t-Hf0.5Zr0.5O2 (110) slab in vacuum (P42/nmc, 6 cation layers), Miller indices referred to a 3.6 × 3.6 × 5.2 Å cell, alternating Hf and Zr planes, 1 O each replaced by 2 Cl per surface per 26 Å² cell
functional: r2SCAN+rVV10
remark: not checked against measurements; the film left that phase as it relaxed, and what it became depends on the search
excess energy normalised to surface area, averaged over both sides, taking the crystal and free HCl and H2O at 0 K as zero: 0.934 J/m^2
relative energy (references: monoclinic P21/c bulk, free HCl and free H2O, 0 K): 349.6 meV per cation
vacuum-level difference ΔE_vac between the two sides (absolute value): 0.11 eV

Pca2_1 ZrO2 (011) slab in vacuum (8 cation layers), polarization axis c, -1.5% applied biaxial strain, adsorbate-free
functional: LDA on r2SCAN+rVV10 geometries
remark: not checked against measurements; includes the effect of the field from its faces' net charge; it may have no barrier to the lower form; only metastable
slab excess energy over the equally strained bulk, divided by the combined area of both faces: 2.001 J/m^2
energy relative to the unstrained bulk monoclinic (P21/c) phase: 607.4 meV per cation